DFT results

Q: What does DFT (PBEsol) give for the (100) face of IrLa₃ (Pnma) (film thickness 11.0 Å)?
A: The calculated energy band gap is 0.00 eV.

Q: What does DFT (r2SCAN) give for an Au substitutional on Pd (site 2 of 4) in Bi₂AgPd₉ (P4/mmm) (sublattice concentration 1/18)?
A: The a is 4.051 angstrom, the c-axis lattice parameter is 12.29 angstrom, the average bond length at the dopant site (12 nearest neighbors) is 2.927 angstrom and the relative change in volume per atom is 1.112 %.

Task: estimate the hybrid DFT (HSE06) result for a neutral interstitial O atom in Ag₄PdSr (P6̄m2) (36-atom supercell) (remark: doubtful).
Answer: mean density of states in a window of roughly ±0.4 eV centred on EF 0.212 states/eV per atom

Task: estimate the hybrid DFT (HSE06) result for a neutral S vacancy in Hg₂SSe (I4̄2d) (32-atom supercell).
Answer: calculated widest gap in the density of states around EF 0.897 eV and calculated E_gap (HOMO-LUMO) 0.897 eV

Task: estimate the WC result for chalcopyrite-type zinc tin antimonide.
Answer: calculated E_gap (HOMO-LUMO) 0.000 eV

Task: estimate the DFT (r2SCAN) result for AgNa₅As₂S₈ (Pm).
Answer: ΔHf -0.76 eV atom⁻¹

Task: estimate the r2SCAN+rVV10 result for a N substitutional on P in IrPTe (Pbca) (sublattice concentration 1/8).
Answer: substitution energy 3.51 eV

Q: What does DFT (r2SCAN) give for Ga substituting for Cd (site 2 of 2) in AcCd2BiO6 (R3) (1 in 6)?
A: The a is 5.778 angstrom, the c-axis lattice parameter is 15.39 angstrom, the average bond length at the dopant site (6 nearest neighbors) is 2.044 angstrom and the relative change in volume per atom is -2.662 %.

Q: What does DFT (PBEsol) give for a Cu substitutional on Ni in GaNi₂Sc₃ (P4/mmm) (sublattice concentration 1/8)?
A: The mean density of states in a window of roughly ±0.4 eV centred on EF is 0.660 states/eV per atom.

Task: estimate the hybrid DFT (HSE06) result for a neutral Cu vacancy (site 2 of 2) in Cu₂NiSr (R3m) (32-atom supercell).
Answer: mean density of states in a window of roughly ±0.4 eV centred on EF 0.350 states/eV per atom

Q: What does DFT (PBEsol) give for a Mn substitutional on Fe in NiPdCoFe (P4mm) (sublattice concentration 1/8)?
A: The mean density of states in a window of roughly ±0.4 eV centred on EF is 1.073 states/eV per atom, the spin polarization P close to the Fermi level is -64.53 %, the cell spin magnetic moment is 45.42 μ_B and the maximum local spin moment is 3.288 μ_B.

Task: estimate the DFT (PBEsol) result for AgV₂Zr₃ (P4/mmm).
Answer: V/N 18.2 Å³/atom

Q: What does SCAN give for the (100) face of Al₅As₃Sb₂ (Imm2) (film thickness 8.3 Å) (remark: doubtful: it includes the strain energy of another functional's geometry)?
A: The surface energy σ is 0.75 J m⁻².

Q: What does hybrid DFT (HSE06) give for a neutral Hf vacancy (site 1 of 2) in Hf4AlC2Te (P-6m2) (32-atom cell, from the pure elements) (remark: doubtful: it includes the strain energy of another functional's geometry)?
A: The formation enthalpy is 3.91 eV.

Task: estimate the DFT (LDA) result for the (101̄0) face of Al₃PtMg₃Ge₂ (P6̄2m) (film thickness 11.7 Å) (remark: doubtful: it includes the strain energy of another functional's geometry).
Answer: surface energy σ 1.03 J m⁻²

Task: estimate the DFT (LDA) result for Al₃Cu₂NiZrSc₂ (Amm2) (remark: doubtful: it includes the strain energy of another functional's geometry).
Answer: ΔHf -0.54 eV atom⁻¹